At the r²SCAN+rVV10 level, a bilayer of GaSe-type Ga2SSe (S-Ga-Ga-Se from the bottom) in AbbA AbbA stacking (stacking sequence read from the bottom up, capital letters denote anions) (remark: not checked against measurements) shows a stacking energy relative to AbbA BccB of 65.31 meV per unit cell, an interlayer distance between facing atomic planes of 3.894 Å and a potential step (top vacuum minus bottom vacuum) of 449.8 mV.
According to r²SCAN+rVV10, a parallel bilayer of GaSe-type AlS on GaS in AbbA AbbA stacking (sites lettered from the bottom, anions in capitals, strained to a common lattice) (remark: not checked against measurements) has a stacking energy relative to AbbA BccB of 59.21 meV per unit cell, an interlayer distance between facing atomic planes of 3.828 Å and a potential step (top vacuum minus bottom vacuum) of 9.2 mV.